Simulation summary

PdIr5La8 (No. 82) / DFT (r2SCAN) / field gradient Vzz (Pd): -9.85 ×10²¹ V/m² / field gradient's asymmetry (Pd): 0.00 / quadrupole coupling size (Pd): 157 MHz / highest NQR line (Pd): 47.1 MHz